* HfTiNbSi6 in Imm2, (110) surface, 9.1 Å film: r²SCAN D(E) averaged from about 0.2 eV below to about 0.2 eV above EF 0.476 states/eV per atom
* (101) tetragonal Fe2CoB2 surface in P4/mbm, 3.8 Å slab: PBEsol D(E) averaged from about 0.2 eV below to about 0.2 eV above EF 0.853 states/eV per atom, spin polarization near EF -29.48 %, maximum site-projected spin moment 2.179 Bohr magnetons
* monoclinic Au2Pd3Sn2 in C2/m: r²SCAN D(E) averaged from about 0.2 eV below to about 0.2 eV above EF 0.302 states/eV per atom
* (010) monoclinic Y3Pt2Ni surface in P21/m, 8.7 Å slab: r²SCAN+rVV10 D(E) averaged from about 0.2 eV below to about 0.2 eV above EF 0.623 states/eV per atom
* Ta4Ru in I4/m, (100) surface, 7.2 Å film: HSE12s D(E) averaged from about 0.2 eV below to about 0.2 eV above EF 0.627 states/eV per atom
* CuIn, (10-10) film, about 11 Å thick, with Sn for the outermost In: PBEsol D(E) averaged from about 0.2 eV below to about 0.2 eV above EF 0.358 states/eV per atom
* NbZnGa in P4/nmm, (100) surface, 7.3 Å film: r²SCAN D(E) averaged from about 0.2 eV below to about 0.2 eV above EF 0.559 states/eV per atom
* (010) orthorhombic ScZrGe4 surface in Amm2, 7.6 Å slab: mBEEF D(E) averaged from about 0.2 eV below to about 0.2 eV above EF 0.676 states/eV per atom
* (100) tetragonal Ti4MoIr3 surface in I4/mmm, 10.9 Å slab: PBEsol D(E) averaged from about 0.2 eV below to about 0.2 eV above EF 0.642 states/eV per atom
* (10-10) hexagonal SrPd2Al surface in P63/mmc, 11.3 Å slab: r²SCAN D(E) averaged from about 0.2 eV below to about 0.2 eV above EF 0.546 states/eV per atom
* (010) orthorhombic ordered Hf0.5Zr0.5Ge surface in Pmc21, 10.7 Å slab: r²SCAN D(E) averaged from about 0.2 eV below to about 0.2 eV above EF 0.677 states/eV per atom
* (010) monoclinic HfNb3C2N2 surface in Cm, 7.7 Å slab: optB88-vdW D(E) averaged from about 0.2 eV below to about 0.2 eV above EF 0.492 states/eV per atom
* Pd5Ag in Cmmm: HSE06 D(E) averaged from about 0.2 eV below to about 0.2 eV above EF 0.891 states/eV per atom
* (100) tetragonal HfNb2Si2 surface in P4/mbm, 10.2 Å slab: HISS+SOC D(E) averaged from about 0.2 eV below to about 0.2 eV above EF 0.484 states/eV per atom
* LuCuAs2 in P4/nmm, (100) surface, 5.7 Å film: r²SCAN D(E) averaged from about 0.2 eV below to about 0.2 eV above EF 0.479 states/eV per atom
* (010) orthorhombic TaRhP surface in Pnma, 5.6 Å slab: HSE06 D(E) averaged from about 0.2 eV below to about 0.2 eV above EF 0.515 states/eV per atom
* La3Pd3Ge, (010) film, about 9 Å thick (on the ordered crystal's own axes): HSE06 D(E) averaged from about 0.2 eV below to about 0.2 eV above EF 0.548 states/eV per atom
* rhombohedral Au2SbTe in R-3m: r²SCAN D(E) averaged from about 0.2 eV below to about 0.2 eV above EF 0.517 states/eV per atom, Fermi-surface average of vF 9.319 10⁵ m/s
* (100) tetragonal TiRhCu2 surface in I4/mmm, 7.1 Å slab: rMS-RPBEl D(E) averaged from about 0.2 eV below to about 0.2 eV above EF 0.628 states/eV per atom
* (100) monoclinic Sr5Ga2 surface in C2/c, 9.0 Å slab: r²SCAN+D3(BJ) D(E) averaged from about 0.2 eV below to about 0.2 eV above EF 1.011 states/eV per atom
* (010) orthorhombic Sc6NiZn5 surface in Cmmm, 13.9 Å slab: PBEsol D(E) averaged from about 0.2 eV below to about 0.2 eV above EF 0.777 states/eV per atom
* (100) orthorhombic PtSbSe surface in Pmn21, 10.2 Å slab: optB88-vdW D(E) averaged from about 0.2 eV below to about 0.2 eV above EF 0.425 states/eV per atom
* (001) tetragonal SrNi4P2 surface in P42/mnm, 7.0 Å slab: PBEsol D(E) averaged from about 0.2 eV below to about 0.2 eV above EF 0.998 states/eV per atom
* (11-20) rhombohedral ScZrPSe surface in R3m, 5.5 Å slab: r²SCAN+rVV10 D(E) averaged from about 0.2 eV below to about 0.2 eV above EF 0.554 states/eV per atom